When HfMgN2 (Pnma, no. 62) is calculated with r2SCAN meta-GGA, the elastic constant (C11) is 228 GPa, the elastic constant (C12) is 93.9 GPa, the elastic constant (C13) is 147 GPa, the elastic constant (C22) is 385 GPa, the elastic constant (C23) is 100 GPa and the elastic constant (C33) is 218 GPa. We ran r2SCAN meta-GGA on Fe3Rh2Pd3 (Pmmm) and found that its elastic constant (C11) is 248 GPa, its elastic constant (C12) is 129 GPa, its elastic constant (C13) is 186 GPa, its elastic constant (C22) is 260 GPa, its elastic constant (C23) is 177 GPa and its elastic constant (C33) is 236 GPa. We ran r2SCAN meta-GGA on Cu3(PO4)2 (copper(II) phosphate) (P-1, no. 2) and found that its elastic constant (C24) is 17.8 GPa, its elastic constant (C25) is 11.3 GPa, its elastic constant (C26) is -38.9 GPa, its elastic constant (C34) is 42.7 GPa, its elastic constant (C35) is 25.1 GPa and its elastic constant (C36) is -11.7 GPa. When Sr3Ga3Ge2NbO14 (P321) is calculated with r2SCAN meta-GGA, the elastic constant (C11) is 149 GPa, the elastic constant (C12) is 67.0 GPa, the elastic constant (C13) is 72.5 GPa, the elastic constant (C33) is 195 GPa, the elastic constant (C44) is 51.3 GPa and the elastic constant (C14) is -5.9 GPa. When PbAl2S4 (Cccm) is calculated with r2SCAN meta-GGA, the elastic constant (C44) is 14.3 GPa, the elastic constant (C55) is 20.4 GPa and the elastic constant (C66) is 27.7 GPa. We ran r2SCAN meta-GGA on Ga2MnSe2S2 (C2, no. 5) and found that its elastic constant (C11) is 81.4 GPa, its elastic constant (C12) is 36.0 GPa, its elastic constant (C13) is 15.0 GPa, its elastic constant (C22) is 62.1 GPa, its elastic constant (C23) is 34.2 GPa and its elastic constant (C33) is 66.9 GPa. When Zr5Se4 (I4/m, no. 87) is calculated with r2SCAN meta-GGA, the elastic constant (C11) is 115 GPa, the elastic constant (C12) is 67.6 GPa, the elastic constant (C13) is 61.4 GPa, the elastic constant (C33) is 149 GPa, the elastic constant (C44) is 53.5 GPa and the elastic constant (C66) is 27.9 GPa. We ran r2SCAN meta-GGA on Sn2Rh2Hf (Pmmn, no. 59) and found that its elastic constant (C11) is 218 GPa, its elastic constant (C12) is 103 GPa, its elastic constant (C13) is 111 GPa, its elastic constant (C22) is 225 GPa, its elastic constant (C23) is 94.0 GPa and its elastic constant (C33) is 216 GPa. We ran r2SCAN meta-GGA on K3MoO7P (C2/m, no. 12) and found that its elastic constant (C46) is 6.8 GPa. When CuPtNiSc (Pmmm, no. 47) is calculated with r2SCAN meta-GGA, the elastic constant (C11) is 252 GPa, the elastic constant (C12) is 124 GPa, the elastic constant (C13) is 137 GPa, the elastic constant (C22) is 227 GPa, the elastic constant (C23) is 134 GPa and the elastic constant (C33) is 241 GPa. We ran r2SCAN meta-GGA on Pb2CO3F2 (Pbcn, no. 60) and found that its elastic constant (C11) is 100 GPa, its elastic constant (C12) is 54.7 GPa, its elastic constant (C13) is 45.7 GPa, its elastic constant (C22) is 94.6 GPa, its elastic constant (C23) is 39.2 GPa and its elastic constant (C33) is 59.4 GPa. When Sr2HfZrP4 (P2/m) is calculated with r2SCAN meta-GGA, the elastic constant (C46) is 21.9 GPa. When olshanskyite (Ca2[B3O3(OH)6](OH)·3H2O) is calculated with r2SCAN meta-GGA, the elastic constant (C11) is 85.9 GPa, the elastic constant (C12) is 28.9 GPa, the elastic constant (C13) is 28.0 GPa, the elastic constant (C22) is 104 GPa, the elastic constant (C23) is 27.1 GPa and the elastic constant (C33) is 126 GPa. When Ti8C3N (P6_3mc, no. 186) is calculated with r2SCAN meta-GGA, the elastic constant (C11) is 299 GPa, the elastic constant (C12) is 116 GPa, the elastic constant (C13) is 81.3 GPa, the elastic constant (C33) is 324 GPa and the elastic constant (C44) is 69.1 GPa. We ran r2SCAN+rVV10 on CoNiTe4 (C2/m, no. 12) and found that its elastic constant (C44) is 41.8 GPa, its elastic constant (C55) is 29.3 GPa, its elastic constant (C66) is 13.2 GPa, its elastic constant (C15) is -18.5 GPa, its elastic constant (C25) is -8.4 GPa and its elastic constant (C35) is -23.5 GPa. When Sc2Co3Cu (R-3m) is calculated with r2SCAN meta-GGA, the elastic constant (C11) is 243 GPa, the elastic constant (C12) is 110 GPa, the elastic constant (C13) is 69.4 GPa, the elastic constant (C33) is 197 GPa, the elastic constant (C44) is 38.5 GPa and the elastic constant (C14) is 13.7 GPa. We ran r2SCAN meta-GGA on B1 holmium phosphide and found that its elastic constant (C11) is 222 GPa, its elastic constant (C12) is 29.6 GPa and its elastic constant (C44) is 53.7 GPa. When Mo3V2TiB4 (Amm2, no. 38) is calculated with r2SCAN meta-GGA, the elastic constant (C44) is 219 GPa, the elastic constant (C55) is 224 GPa and the elastic constant (C66) is 231 GPa. We ran r2SCAN meta-GGA on Ga3PtSr (Cmcm, no. 63) and found that its elastic constant (C44) is 42.2 GPa, its elastic constant (C55) is 64.1 GPa and its elastic constant (C66) is 41.4 GPa. We ran r2SCAN meta-GGA on Pt5Ba7 (C2/m, no. 12) and found that its elastic constant (C11) is 51.8 GPa, its elastic constant (C12) is 26.5 GPa, its elastic constant (C13) is 22.1 GPa, its elastic constant (C22) is 53.7 GPa, its elastic constant (C23) is 18.9 GPa and its elastic constant (C33) is 48.7 GPa. We ran r2SCAN+rVV10 on C8H14O12Zn (P-1, no. 2) and found that its elastic constant (C45) is 4.1 GPa, its elastic constant (C46) is 0.6 GPa and its elastic constant (C56) is -0.5 GPa. When Sn2Au2Ba3 (C2/m, no. 12) is calculated with r2SCAN meta-GGA, the elastic constant (C44) is 23.1 GPa, the elastic constant (C55) is 18.8 GPa, the elastic constant (C66) is 8.8 GPa, the elastic constant (C15) is 3.0 GPa, the elastic constant (C25) is 5.1 GPa and the elastic constant (C35) is 5.0 GPa. When Al6PtNi5 (Cmmm, no. 65) is calculated with r2SCAN meta-GGA, the elastic constant (C44) is 125 GPa, the elastic constant (C55) is 126 GPa and the elastic constant (C66) is 37.6 GPa. We ran r2SCAN+rVV10 on GeSe (germanium selenide) (R-3m, no. 166) and found that its elastic constant (C11) is 116 GPa, its elastic constant (C12) is 30.9 GPa, its elastic constant (C13) is 7.9 GPa, its elastic constant (C33) is 33.1 GPa, its elastic constant (C44) is 10.7 GPa and its elastic constant (C14) is -0.4 GPa. When Sn4TeSe4 (I4/m, no. 87) is calculated with r2SCAN+rVV10, the elastic constant (C11) is 78.7 GPa, the elastic constant (C12) is 25.3 GPa, the elastic constant (C13) is 24.1 GPa, the elastic constant (C33) is 99.7 GPa, the elastic constant (C44) is 12.8 GPa and the elastic constant (C66) is 15.1 GPa. When Sr5SbP2 (I4/mcm, no. 140) is calculated with r2SCAN+rVV10, the elastic constant (C11) is 77.9 GPa, the elastic constant (C12) is 22.7 GPa, the elastic constant (C13) is 19.1 GPa, the elastic constant (C33) is 64.3 GPa, the elastic constant (C44) is 26.7 GPa and the elastic constant (C66) is 35.0 GPa. We ran r2SCAN+rVV10 on C14H34N4O4 (P-1, no. 2) and found that its elastic constant (C45) is 4.2 GPa, its elastic constant (C46) is 6.0 GPa and its elastic constant (C56) is 4.4 GPa. We ran r2SCAN+rVV10 on Bi5Sn2In5 (C2/m, no. 12) and found that its elastic constant (C44) is 6.3 GPa, its elastic constant (C55) is 16.7 GPa, its elastic constant (C66) is 2.3 GPa, its elastic constant (C15) is 1.2 GPa, its elastic constant (C25) is -8.4 GPa and its elastic constant (C35) is 10.8 GPa. We ran r2SCAN meta-GGA on Ag8AuZn2 (C2/m) and found that its elastic constant (C11) is 148 GPa, its elastic constant (C12) is 104 GPa, its elastic constant (C13) is 73.6 GPa, its elastic constant (C22) is 124 GPa, its elastic constant (C23) is 99.7 GPa and its elastic constant (C33) is 152 GPa. When K2RuN3O5Cl3 (P2_1/m, no. 11) is calculated with r2SCAN meta-GGA, the elastic constant (C44) is 9.7 GPa, the elastic constant (C55) is 10.5 GPa, the elastic constant (C66) is 9.2 GPa, the elastic constant (C15) is -4.0 GPa, the elastic constant (C25) is -1.8 GPa and the elastic constant (C35) is -6.2 GPa. We ran r2SCAN+rVV10 on C6H10N4O8S2Zn (P-1, no. 2) and found that its elastic constant (C45) is 0.1 GPa, its elastic constant (C46) is 0.0 GPa and its elastic constant (C56) is -3.8 GPa. We ran r2SCAN+rVV10 on C12H10CoN8 (P-1, no. 2) and found that its elastic constant (C44) is 11.2 GPa, its elastic constant (C55) is 4.3 GPa, its elastic constant (C66) is 9.2 GPa, its elastic constant (C14) is -3.8 GPa, its elastic constant (C15) is -1.4 GPa and its elastic constant (C16) is 4.7 GPa.